compound  symmetry  system  theory  remark  result
hydrogen-terminated germanium (110) with one Ge-H bond per top-layer atom  -  etch step (*Ge)(*GeH)GeF2 + HCl(g) → (*Ge)GeClF2 + *GeH2 (HCl breaking the Ge-Ge chain bond; once the site has reacted with 1 HF), 1.36 nm² cell  r2SCAN+rVV10  -  ΔZPE‡ (relative to the adsorbed state) -0.11 eV; zero-point energy correction to the TS energy with respect to the isolated reactants -0.06 eV; zero-point energy correction to the adsorption energy prior to reaction 0.05 eV; zero-point vibrational energy (ZPVE) contribution to the reaction energy from isolated reactants to product 0.05 eV
bare Ru(0001)  -  reaction Ru(dmbd)(CO)3 → Ru(dmbd)(CO)2* + CO* (Ru(dmbd)(CO)3 = tricarbonyl(2,3-dimethylbutadiene)ruthenium) at a full inhibitor layer of pyridine (bound by pyridine → pyridine*; 2.5 per nm²), less one molecule per cell,, 1.57 nm² cell  optB88-vdW//r2SCAN+rVV10  not checked against measurements; an unconfirmed saddle  TS energy relative to separated reactants -3.10 eV; transition-state energy relative to the adsorbed state 0.02 eV
cubic ruthenium aluminide (RuAl)  Pm-3m, cubic  He at a vacancy trap on the Ru sublattice, He next to 8 Al and 6 Ru  r2SCAN  -  energy quantum of the softest of the three localised helium vibrations with the host held fixed 55 meV; He LVM energy (middle of 3 modes, fixed host) 55 meV; highest vibrational mode energy ħω of He (host atoms fixed) 55 meV
orthorhombic titanium disilicide (TiSi2)  Fddd, orthorhombic  C54 structure, axes b < a < c, in compression along [001], other stresses relaxed  r2SCAN  past the first instability in r2SCAN  d(Ti–Si) of the most stretched bond at compressive strain εc = 16% 2.976 Å; d(Ti–Si) of the most stretched bond at compressive strain εc = 16.6% 3.006 Å; d(Ti–Si) of the most stretched bond at compressive strain εc = 18% 3.085 Å
gas-phase reaction TiF4 + N2H4 → Ti(NH2NH)F3 + HF  -  -  ωB97X-D3(BJ)  -  Ti-N bond length in the first product (bond formed by the reaction) 1.85 Å; BO_Mayer(Ti–N) of the new bond in product 1 1.29; charge on Ti in the first product from Hirshfeld population analysis 0.67 e; length of the new hydrogen–fluorine bond in the second reaction product 0.93 Å; Mayer bond order of the new H-F bond in the second product 0.97
the second transition state in the aqueous cleavage of the Si-O bond of Si(CH3)2-O in the ring Si(CH3)2O(SiH2O)2 (a cluster model of a low-k organosilicate) by OH⁻  -  3 further explicit waters, etchant at 1 mol/L, associative path; at this point: Si-O breaks  B3LYP-D4/C-PCM  -  Si–O(leaving group) distance 2.176 Å; modulus of the imaginary frequency ωi 107 cm⁻¹
vitreous HfO2  -  reaction Hf-O + HCl → Hf-Cl + H-O of one molecule with one Hf-O bond, at one 2.12 Å bond picked as typical, with the attacked Hf bonded to 7 O, and the leaving O to 4 Hf at angles of 97°, 103° and 104° to the bond, in the product  r2SCAN+rVV10  a learned potential made the glass; other bonds change too; the molecule falls apart with no barrier; the attacked bond doesn't fully break  leaving-group distance d(Hf–O_lg) at the attacked Hf 2.30 Å; distance of the molecule's chlorine atom from the attacked hafnium atom 2.49 Å; distance between the Cl of the molecule and the transferred H 3.00 Å; distance between the leaving O and the transferred H 1.03 Å
Ir adatom on freestanding h-BN monolayer with a B vacancy, biaxially stretched by 4%  -  where it lands  r2SCAN+rVV10  this method missed its lab check  distance from the sheet's mid-plane 0.88 Å
gaseous WH2Cl3⁺  -  singlet, cation of: trichlorodihydridotungsten  PBE0-D3(BJ)//ωB97X-D3(BJ)  -  relative electronic energy of the triplet (singlet = 0) 0.40 eV
the gas-phase dissociation SiMe2Cl⁻ → SiMe2⁻ + Cl  -  -  ωB97M-V//ωB97X-D3(BJ)  not checked against measurements  energy change on dissociation at 0 K 4.97 eV
amorphous indium gallium zinc oxide with an atomic ratio of In:Ga:Zn = 4:2:3  -  In atom (bonded to 5 O at 2.06 to 2.19 Å), defect-free, quenched sample 6  r2SCAN with semicore states  such values missed their lab check, which had only other elements; a learned potential made the glass  ¹¹⁵In nuclear quadrupole coupling constant (C_Q) 191 MHz
Br⁻ production by DEA to gas-phase CBr2I with CBrI as the neutral fragment  -  -  CCSD(T)//ωB97X-D3(BJ)  not checked against measurements  thermochemical reaction threshold ΔE(0 K) -0.96 eV
the aqueous equilibrium [SbF5(OH)]⁻ + HF ⇌ [SbF6]⁻ + H2O  -  -  DLPNO-CCSD(T)/CBS//B3LYP-D4 plus ωB97M-V/SMD solvation with no outer waters  not checked against measurements, and ωB97M-V/SMD's mean absolute error on binding constants is 8.1 log units  log10 equilibrium constant (25 °C) 3.0
gas-phase dissociative ionization e⁻ + Ru(CO)(PMe3) → Ru(PMe3)⁺ + CO + 2 e⁻  -  -  r2SCAN-D4//ωB97X-D3(BJ)  not checked against measurements; a ground state's spin is unsure  thermochemical reaction threshold ΔE(0 K) 8.30 eV
clean TiN(100)  -  MoCl5 adsorbed on a full inhibitor layer of benzotriazole (bound by benzotriazole → C6H4N3* + ½ H2; 5.0 per nm²), less one molecule per cell,, 1.78 nm² cell  transition-state theory on optB88-vdW//r2SCAN+rVV10  not checked against measurements; it binds more strongly between the inhibitors; its electronic state is in doubt; the adsorbed precursor is ionized, so this holds only at about one per cell; with estimated vibrations  Ea(molecular desorption, 400 °C) in the Arrhenius rate law 0.99 eV; decadic logarithm of the molecular desorption rate constant in s⁻¹ at 250 °C 7.3; decadic logarithm of the molecular desorption rate constant in s⁻¹ at 400 °C 9.5; decadic logarithm of the molecular desorption rate constant in s⁻¹ at 550 °C 10.8
wurtzite GaN  P63mc  vacancy of N, charge +2, spin 1/2, about C3v symmetry, nucleus: Ga with 4 N at 1.93 to 1.98 Å, 3.05 Å from the atom with the most spin, mean of 6 alike  r2SCAN on HSE06 geometries  this charge is never the stable one  ⁶⁹Ga quadrupole coupling constant 12.5 MHz; Voronoi spin population of the atom 0.004 electrons